DFT-HSE06 predicts that interstitial Ni diffusion in zircon (O₄SiZr) (path: the lowest for long-range travel along one line, charge +2) (remark: the supercell may bias an open shell's anisotropy; not checked against measurements) has a slope of the migration barrier with tensile biaxial strain in the (001) plane of -92 meV/% and a slope of the migration barrier with tensile strain under uniaxial stress along [100] of -44 meV/%.